Simulation summary

Crystal; Space group; System; Functional; Calculated bandgap [eV]; experimental value
TeP2O6F2; P-3; +1% biaxial strain in the (0001) plane, other dimensions held; r2SCANh; 4.96; -
ordered Ta0.75Nb0.25N; No. 25; -; hybrid DFT (HSE06); 0.00; -
SnSb2Te4; No. 166; +2.4% biaxial strain in the (0001) plane; hybrid DFT (HSE06); 0.42; -
Cs2PoBr2Cl4; No. 139; -; hybrid DFT (HSE06); 3.63; -
beta-ZrSi; No. 63; +1.2% uniaxial strain along [010]; r2SCAN+SOC; 0.00; unstrained ZrSi (B27, Pnma): band gap 0 eV (metallic, no gap)
rock-salt GaTe; No. 225; +2.25% biaxial strain in the (001) plane; hybrid DFT (HSE06); 0.00; unstrained GaTe (C2/m): band gap 1.66 eV (298 K)
YHBrI; No. 186; +1% uniaxial strain along [0001]; RS-DDH; 4.61; -
RhAg2Ga; No. 123; -; AM05; 0.00; -
NbZr3N4; No. 47; on the lattice of HfZr3N4; hybrid DFT (HSE06); 0.00; -
ordered PbS0.2Te0.8; No. 160; -; r2SCAN0; 1.73; -
Mg2ScSn; No. 123; at 6 GPa; HISS; 0.00; -
YInF6; No. 225; -; M06; 7.95; -
Rb2AuCuSe2; No. 12; +1% uniaxial strain along [100]; hybrid DFT (HSE06); 2.32; -
AlOCl; No. 59; -; HSE06+D3(BJ); 7.63; -
W2Mo2S7Se; No. 156; -; optB88-vdW; 0.66; -
HfMoSn2S8; No. 12; at 2 GPa; HSE03; 0.00; -
ScRhNiCu; No. 216; -; mBEEF; 0.00; -
Ti2Zr2BiSb; No. 63; -; r2SCAN+SOC; 0.00; -
MgY2GeO6; No. 148; -; DFT (r2SCAN); 5.76; -
MgAgSe2O6; No. 12; -; hybrid DFT (HSE06); 0.00; -
IF5; Cmc21; -; QSGW; 9.75; -
wurtzite InN; -; +1.8% shear strain between [1-100] and [11-20]; MS2; 0.00; unstrained InN (P63mc): band gap 0.7 eV (approximate)
ordered Mg0.75Hg0.25O; No. 25; -; r2SCAN+D3(BJ); 0.00; -
Zn6InSn; No. 187; -; HSE12s; 0.00; -